compound	symmetry	case	theory	remark	result
iridium silicide (Ir3Si)	I4/mcm, #140	+4.5% biaxial strain in the (001) plane, other dimensions held	vdW-DF-C09	-	density of states within about 0.2 eV of the Fermi energy 0.843 states/eV per atom
NpPd5Al2	I4/mmm	-	PBEsol+SOC	not the ground state	density of states within about 0.2 eV of the Fermi energy 0.922 states/eV per atom; max. atomic spin moment m_s 3.080 μ_B; largest orbital moment magnitude on any atom 4.049 μ_B